Computed values

At the r2SCAN+rVV10 level, Ru6 cluster adsorbed on monolayer MoSe₂ (lowest flat-lying form) shows a shortest Ru-Ru distance within the cluster of 2.24 Å, a shortest distance to a surface Se atom of 2.39 Å, a net Bader charge on the cluster of 0.56 e, a net Hirshfeld spin moment on the cluster of 0.1 μB and an adhesion energy against the free cluster frozen in this shape (positive if bound) of 4.38 eV. At the r2SCAN meta-GGA level, an O atom (bonded to 3 Ga; 3.23 Å from the defect) at interstitial H (charge +1; as a hydroxyl; nearest metals Ga at 2.5 Å, Ga at 2.7 Å, Ga at 2.8 Å, Ga at 2.8 Å and Ga at 2.8 Å) in amorphous Ga2O3 (remark: not checked against measurements; a learned potential made the glass; without the cell's charged background, about 0.2 eV higher per unit of positive charge; with the core hole its sign may differ) shows an initial-state O 1s binding-energy shift (relative to its element's mean in the defect-free film) of 0.30 eV and an initial-state O 1s binding-energy shift (relative to the same atom without the defect) of 0.28 eV. At the transition-state theory on r2SCAN+rVV10 level, the reaction O-H* + MoCp2H2 → O-MoH2(C5H5)* + CpH (MoCp2H2 = bis(cyclopentadienyl)dihydridomolybdenum) at a full inhibitor layer of acetylacetone (enol) (bound by Hacac + OH* → C5H7O2* + H2O; 3.6 per nm²), less one molecule per cell, on amorphous Al₂O₃ surface with an OH density of 7.2 nm⁻² (1.11 nm² cell, gas at 10 Pa) (remark: not checked against measurements; an unconfirmed saddle; one patch of a glass that a learned potential made; the separated products may be too high; the slab has a lower form; with estimated vibrations) shows a log10 of the net rate per site in s⁻¹, ignoring competing reactions (150 °C) of -23.7, a log10 of the net rate per site in s⁻¹, ignoring competing reactions (250 °C) of -19.3 and a log10 of the net rate per site in s⁻¹, ignoring competing reactions (350 °C) of -16.2. According to r2SCAN meta-GGA, B on Hf's site in monoclinic HfO2 [P21/c] (charge 0, C1 symmetry, local vibrational mode: the highest of 3, mainly a stretch of O-B) (remark: its lab check passed, but had no case like this) has an isotope shift of the harmonic wavenumber (¹⁰B in place of ¹¹B at the defect's B) of 46.6 cm-1 and an isotope shift of the harmonic wavenumber (¹⁸O in place of ¹⁶O at an O 1.36 Å from the defect's B) of -12.6 cm-1. At the r2SCAN meta-GGA level, an O atom (bonded to 1 In, 1 Ga and 1 Zn at 1.80 to 2.15 Å) in In-Ga-Zn oxide (amorphous, 2:2:1 metal atomic ratio) (defect-free, quenched sample 7) (remark: such values missed their lab check; a learned potential made the glass; the sign means little, as η is near 1) shows a quadrupole coupling C_Q of ¹⁷O of 4.77 MHz and a field-gradient asymmetry η of 0.94. According to r2SCAN+rVV10, the band of the rock of CH3 bonded to N (mixed with the rock of CH3 bonded to C; the higher in wavenumber of 2 such; 2 modes per cell) at the reacting site after the step O-H* + O-Hf(NEtMe)3* → (O)2Hf(NEtMe)2* + HNEtMe (earlier: Hf(NEtMe)4 binds at O-H and loses NEtMe as HNEtMe) on amorphous SiO2 with 4.1 OH per nm² (1.5 nm² cell) (remark: not checked against measurements; one small patch, and a learned potential made the glass; the product may have lower forms) has an infrared intensity (per cell, field normal to the surface) of 29 km/mol. At the r2SCAN on r2SCAN+rVV10 geometries level, a freestanding (111)-oriented Hf₀.₅Zr₀.₅O₂ thin film 5 cation layers thick, cut from the ferroelectric orthorhombic Pca2_1 phase (polar axis c, Hf and Zr in alternate planes, with 1 H2O taken up on each face and 1 × (H⁺ taken off on the positive face and H⁺ added on the negative face) per 45 Å² cell) (remark: not checked against measurements) shows a surface energy (mean of both faces, relative to the crystal and free H2O at 0 K) of 0.78 J/m², an energy relative to the bulk monoclinic (P21/c) phase and free H2O at 0 K of 274.7 meV per cation, an energy of the crystal that it was cut from relative to the bulk monoclinic (P21/c) phase of 54.6 meV per cation and an energy change from the bare film (per cell, taking up H2O, negative if favorable) of -3.608 eV. At the harmonic transition-state theory on optB88-vdW//rev-vdW-DF2 level, the reaction Ru(C2H5)Cp(CO)2* → Ru(cyclo[CCHCHCHCH])(C2H5)(CO)2* + H* on Ru(10-11) (remark: the same calculation in rev-vdW-DF2 missed its lab check on barriers) shows a log10 of the forward rate constant in s⁻¹ (200 °C) of 10.2, a log10 of the forward rate constant in s⁻¹ (300 °C) of 10.7, a log10 of the forward rate constant in s⁻¹ (400 °C) of 11.0 and a log10 of the reaction probability per collision from the gas (300 °C) of 0.0. According to r2SCAN+rVV10, one W atom on free-standing pristine monolayer 1H-MoTe2 (remark: not checked against measurements; assumes that the spin changes freely) has a barrier to pass through the sheet from its deepest site of 4.37 eV. According to RPBE//r2SCAN+rVV10, the etch step *Ga + *OH + HCl(g) + H2O(g) → *Ga-Cl + H2O(g) + H2O(g) (HCl turning OH into H2O, with H2O as the proton's relay) on GaN(101̄0) with each topmost Ga capped by one OH and each topmost N by one H (0.99 nm² cell) (remark: not checked against measurements) has an activation barrier (from an intermediate) of 0.29 eV, a transition-state energy (relative to the separated reactants) of -0.05 eV, a reverse barrier (from the adsorbed products) of 0.60 eV and an overall barrier (largest rise from any state to a later one, desorption included) of 0.29 eV. At the r2SCAN meta-GGA level, an O atom (neighbours Zn at 1.97 Å (which has 4 O), In at 2.07 Å (5 O), In at 2.21 Å (6 O); 2.57 Å from the defect) at interstitial H (charge 0; as H on metal; nearest metals Zn at 1.7 Å, Zn at 1.8 Å, In at 3.0 Å, Zn at 3.1 Å and Ga at 3.5 Å) in low-density amorphous InGaZnO₄ (5.24 g/cm³) (remark: a learned potential made the glass; the structure isn't a minimum in HSE06; this form is never the stable one in HSE06) shows an isotropic ¹⁷O hyperfine coupling of -22.1 MHz, a principal ¹⁷O hyperfine value (smallest in size) of -10.4 MHz, a principal ¹⁷O hyperfine value (middle in size) of -10.8 MHz and a principal ¹⁷O hyperfine value (largest in size) of -45.3 MHz. At the HSE06 on r2SCAN+rVV10 geometries level, antipolar orthorhombic ZrO₂ (Pbca) with 6.25 cat.% La, 6.25 cat.% Y and charge-compensating oxygen vacancies (3.12% of O sites) (stress-free, one quasi-random Zr28La2Y2O62 cell) (remark: not checked against measurements) shows a theoretical band gap (counting any defect levels) of 5.38 eV. At the r2SCAN meta-GGA level, an O atom (bonded to 1 In and 3 Zn; 2.53 Å from the defect) at an O vacancy (charge +2; the missing O was bonded to 1 In and 3 Zn; nearest metals Zn at 2.0 Å, In at 2.3 Å, Zn at 2.4 Å, Zn at 2.5 Å and In at 3.6 Å) in In-Ga-Zn oxide (amorphous, 5:1:6 metal atomic ratio) (remark: such values missed their lab check; a learned potential made the glass) shows a quadrupole coupling C_Q of ¹⁷O of 4.00 MHz and a field-gradient asymmetry η of 0.25. At the r2SCAN+rVV10 level, a single Pd adatom on free-standing pristine graphene under 2% biaxial tensile strain (where it lands) shows a Bader charge of Pd of 0.21 e, a Hirshfeld moment of Pd of 0.00 μB, a net spin moment of 0 μB and a shortest Pd-C distance of 2.15 Å. According to HISS, F-doped amorphous Ga-Zn-O (one F_O, Ga:Zn = 1:1) (at an O site originally bonded to Ga at 1.84 Å, Ga at 1.86 Å, Zn at 1.94 Å, Fermi level at the conduction band minimum, against ½F2 and ½O2) (remark: a learned potential made the glass; not checked against measurements; one site in one model) has a formation energy (charge +1) of 0.41 eV and a formation energy (charge -1) of 0.66 eV. At the DD-RSH-CAM level, the point defect Asᵢ in zinc-blende CdS (remark: a lower state may be missing; this method missed its lab check) shows a transition level above valence band (+1/0) of 1.94 eV and a transition level below conduction band (+1/0) of 0.74 eV. According to PBE0-D3(BJ)//ωB97X-D3(BJ), the gas-phase dissociation BMe3(PH3) → BMe2(PH3) + CH3 (remark: not checked against measurements) has a bond dissociation energy at 0 K of 3.38 eV. At the ωB97X-D3(BJ) level, gaseous PCl4⁺ (singlet, cation of: phosphorus tetrachloride) shows a Hirshfeld charge on the P atom of 0.41 e and a Hirshfeld charge on each Cl atom of 0.15 e. According to HSE06 on r2SCAN+rVV10 geometries, a 3-layer MoS₂ slab with the stacking sequence AbA BcB AbA (sites lettered from the bottom, anions in capitals, in an applied vertical field D/ε0, positive upward, atoms held fixed) (remark: not checked against measurements) has a theoretical band gap at -2 V/nm of 1.307 eV, a theoretical band gap at 0 V/nm of 1.579 eV and a theoretical band gap at 2 V/nm of 1.306 eV. According to r2SCAN meta-GGA, N trapped at a vacancy of Al in RuAl [Pm-3m] (N next to 1 Al and 4 Ru, one Ru atom moved from its own site to a site of Al) (remark: not checked against measurements; the lone vacancy reconstructs, with one Ru atom moved from its own site to a site of Al) has a binding energy of interstitial N to the vacancy (positive if they attract, without zero-point energy) of 0.54 eV and a binding energy of interstitial N to the vacancy (positive if they attract, with zero-point energy) of 0.53 eV. According to r2SCAN with semicore states, an O atom (bonded to 4 Zn at 1.90 to 2.06 Å) in amorphous Ga-Zn oxide (Ga:Zn = 1:5) (defect-free, quenched sample 1) (remark: such values missed their lab check; a learned potential made the glass; the sign means little, as η is near 1) has a quadrupole coupling C_Q of ¹⁷O of 0.50 MHz. At the PBEsol + defect scattering theory level, W on Zr's site in Al3Zr [I4/mmm] (D023 structure) (remark: not checked against measurements) shows a residual resistivity in the dilute limit (averaged over directions) of 15.1 μΩ cm per at.%. At the RPBE//rev-vdW-DF2 level, CHC* → CH* + C* on O-precovered Mo(110) (6.2 O/nm²) (1.12 nm² cell) (remark: not checked against measurements; the layer rearranges into a higher form than its reference, and a lower one may exist) shows a reaction energy (each species adsorbed separately) of -0.20 eV. According to scalar-relativistic r2SCAN, a neutral Ni atom interacting with a neutral Sr atom in vacuum (lowest electronic state found, the interaction energy over the bare nuclei's repulsion) (remark: not checked against measurements) has a screening function (1.2 Å apart) of 0.00300, a screening function (1.3 Å apart) of 0.00194, a screening function (1.4 Å apart) of 0.00120, a screening function (1.5 Å apart) of 0.000691, a screening function (1.6 Å apart) of 0.000355 and a screening function (1.8 Å apart) of -1.08e-05.